We ran PBE+D3(BJ) on a sheet of BiSbTe3 [R3m] (2 layers) and found that its cleaving energy is 0.47 J m⁻².